According to r²SCAN, MoMgN2 (P6_3/mmc) has a percent expansion of the a axis for 1% volume expansion of 0.31 and an axial strain εc (%) at a volume strain of 1% of 0.37.
According to r²SCAN, η-InCu2 (P6_3/mmc) (remark: has imaginary modes) has a maximum imaginary frequency in the phonon spectrum (given as negative) of -44 cm-1 and a high-frequency edge of the phonon DOS of 223 cm-1.
According to HSE06 with spin–orbit coupling, holes in cubic thorium pyrophosphate (remark: The holes are so heavy that they may hop rather than move in bands, which the calculation assumes) has an absolute Seebeck coefficient S(T = 300 K) at doping level N = 1e+18 cm⁻³ of 782 μV K⁻¹, an absolute Seebeck coefficient S(T = 300 K) at doping level N = 1e+19 cm⁻³ of 583 μV K⁻¹, an absolute Seebeck coefficient S(T = 300 K) at doping level N = 1e+20 cm⁻³ of 385 μV K⁻¹ and an absolute Seebeck coefficient S(T = 300 K) at doping level N = 1e+21 cm⁻³ of 184 μV K⁻¹.
According to HSE06 with spin–orbit coupling, holes in Ga2Ir (Cmcm) has a largest ratio of power factor to scattering time at room temperature of 0.076 ×10¹⁰ W/(m K² s), a largest ratio of power factor to scattering time at 600 K of 0.45 ×10¹⁰ W/(m K² s) and a largest ratio of power factor to scattering time at 900 K of 1.1 ×10¹⁰ W/(m K² s).
According to r²SCAN, Heusler FeCo2Ge has an rms vibrational amplitude of cobalt along a single axis at T = 298 K of 0.063 Å, an rms vibrational amplitude of iron along a single axis at T = 298 K of 0.062 Å and an rms vibrational amplitude of germanium along a single axis at T = 298 K of 0.063 Å.
According to HSE06 with spin–orbit coupling, holes in magnesium sulfide (P6_3mc) has an absolute Seebeck coefficient S(T = 900 K) at doping level N = 1e+18 cm⁻³ of 825 μV K⁻¹, an absolute Seebeck coefficient S(T = 900 K) at doping level N = 1e+19 cm⁻³ of 627 μV K⁻¹, an absolute Seebeck coefficient S(T = 900 K) at doping level N = 1e+20 cm⁻³ of 430 μV K⁻¹ and an absolute Seebeck coefficient S(T = 900 K) at doping level N = 1e+21 cm⁻³ of 242 μV K⁻¹.
According to r²SCAN, Na3RhH6 (Pnma) has a static dielectric constant of 7.9.
According to r²SCAN, B11 AgTi has an average phonon frequency of the Ti atoms of 223 cm-1 and an average phonon frequency of the Ag atoms of 108 cm-1.
At the r²SCAN level, AuCa2As (Fm-3m) (calculated at 300 K) shows a κL of 1.4 W/m-K, an isotopically pure κph of 1.4 W/m-K, a κL at 100 nm grain size of 1.1 W/m-K, a phonon thermal diffusivity of 0.81 mm²/s, a CV per unit volume of 1.70 MJ/(m³ K) and a mode-heat-capacity-weighted average anharmonic linewidth as a percentage of frequency of 6.8.
According to r²SCAN, ThCr2Si2-type Co2SrSi2 (I4/mmm) has a sum of the elastic compliance constants s11 and s12 at 0 K of 5.31 1/TPa, an elastic compliance constant s13 at T = 0 K of -3.71 1/TPa and an elastic compliance constant s33 at T = 0 K of 18.9 1/TPa.
According to r²SCAN, PdGaTeO6 (C2/c) (at 300 K) has a median mean free path of heat carriers of 55 nm, a median group velocity of heat-carrying phonons of 3.2 km s⁻¹ and a τ_median of heat-conducting phonons of 16 ps.
At the r²SCAN level, orthorhombic yttrium orthoaluminate shows an rms displacement u_rms of O along [100] at T = 298 K of 0.067 Å, a r.m.s. amplitude of vibration of oxygen parallel to the b axis at 298 K of 0.066 Å and a u_rms,∥c(O, 298 K) of 0.066 Å.